First-principles data

At the r2SCAN level, LaCoAsH (P4/nmm) shows a bulk elastic modulus of 85 GPa.
At the r2SCAN level, rhombohedral Co15Ti2Y2 (R-3m) shows a rigidity modulus of 67 GPa and an E of 176 GPa.
According to optB86b-vdW, MgGeAs2 (I-42d) has a D_calc of 4.10 g/cm3 and a formation energy ΔE_cp relative to the most competing phases of 25 meV/atom.
At the HSE06 level, tetragonal AlCd2AgTe4 (I-42m) shows a computed direct gap E_g^dir of 1.77 eV, a computed energy gap including spin-orbit interaction of 1.52 eV, a D_calc of 5.47 g/cm3 and a formation energy ΔE_cp relative to the most competing phases of 0 meV/atom.